Al substituting for Si in TaCoSi (Pnma) (1 in 8) was studied in r2SCAN, where its density of states within about 0.4 eV of the Fermi level equals 0.448 states/eV per atom.

Within WC, a neutral vacancy on the Ni sublattice (V_Ni) in TiNiSi4 (C2/m) (periodic cell with 36 atoms) is found to have a density of states within about 0.4 eV of the Fermi level of 0.382 states/eV per atom.

Y8IrZn2 (C2/m) was studied in N12, where its density of states within about 0.4 eV of the Fermi level equals 0.937 states/eV per atom.

Within SOGGA, PdPt3Ge2 (Pmc21) is found to have a density of states within about 0.4 eV of the Fermi level of 0.195 states/eV per atom.

La2Sr2Zn (Fmmm) was studied in PBEsol, where its density of states within about 0.4 eV of the Fermi level equals 1.330 states/eV per atom.

A Fe dopant on a Cr site (Fe_Cr) (14-fold site) in V4MoCr3 (Pmmm) (substituted fraction x = 1/12) was studied in PBEsol, where its density of states within about 0.4 eV of the Fermi level equals 0.860 states/eV per atom.

A Ta dopant on a Ti site (Ta_Ti) (next to 2 Al and 10 Ti) in Ti8Al (I4/mmm) (substituted fraction x = 1/24) was studied in N12, where its density of states within about 0.4 eV of the Fermi level equals 1.421 states/eV per atom.

A neutral vacancy on the Se sublattice (V_Se) (next to 2 Mo and 1 Ti) in WTiMo2Se8 (Pmm2) (periodic cell with 24 atoms) was studied in GFN1-xTB (tight binding) (remark: doubtful: the cell isn't fully relaxed), where its density of states within about 0.4 eV of the Fermi level equals 0.524 states/eV per atom.

Within LDA, ScZr4TiSi4 (P4/m) is found to have a density of states within about 0.4 eV of the Fermi level of 0.840 states/eV per atom.

Co8FeRu5Ni2 (I-42m) was studied in r2SCAN, where its density of states within about 0.4 eV of the Fermi level equals 0.999 states/eV per atom, its spin polarisation near the Fermi level equals -26.91 % and its largest spin moment on one atom equals 3.085 μB.

An Au dopant on a Ni site (Au_Ni) (next to 9 Ni and 3 Pt) in Pt3Ni5 (C2/m) (substituted fraction x = 1/15) was studied in r2SCAN, where its density of states within about 0.4 eV of the Fermi level equals 0.856 states/eV per atom, its spin polarisation near the Fermi level equals -55.43 %, its net spin moment of the cell equals 14.58 μB and its largest spin moment on one atom equals 1.005 μB.

A Pb dopant on a Sn site (Pb_Sn) (next to 6 S) in NbSnS3Se (P3m1) (substituted fraction x = 1/6) was studied in HSE06+D3(BJ), where its density of states within about 0.4 eV of the Fermi level equals 0.302 states/eV per atom.